compound  space group  case  method  remark  result  experiment
Ba4ZrRu3O12  R-3m  -  r²SCAN  -  volume 14.0 Å³/atom  -
CuIn2Se3Cl (010)  #8  t_film = 6.1 Å  HSE  -  electron affinity 4.27 eV  -
Zr5Te4  #87  -  HSE  doubtful: it includes the strain energy of another functional's geometry  formation energy -0.99 eV/atom  -
LaYBi2 (11-20)  #166  t_film = 11.3 Å  GGA-PBEsol  -  density of states within about 0.2 eV of the Fermi level 0.394 states/eV per atom  -
NbSe2IBr  P-1  sheet, 4 layers  r2SCAN+rVV10  -  ionization potential 5.35 eV  -
Ti7Co6  #166  -  GGA-PBEsol  -  volume 12.9 Å³/atom  -
wurtzite MgTe  P63mc  -  HSE  -  lattice constant a 4.577 Å; lattice constant c 7.446 Å  a = 4.54, c = 7.39 Å (wurtzite, 298 K)
Zn2SiO4 (101)  #121  t_film = 4.0 Å  BEEF-vdW  -  electron affinity 4.53 eV  -
FeCoPtNi (100)  #119  t_film = 5.5 Å  r²SCAN  -  work function 4.75 eV  -
BaIr2Sn2  Fddd  -  PET-OMAD-S (machine-learned potential)  -  formation energy -0.38 eV/atom  -
AuCuSn2  #164  -  GGA-PBEsol  -  density of states within about 0.4 eV of the Fermi level 0.323 states/eV per atom  -
SiSn  C2  Bi substituting for Sn (site 3 of 5), 1 in 15  r2SCAN+SOC  doubtful: it includes the strain energy of another functional's geometry  substitution energy 1.00 eV  -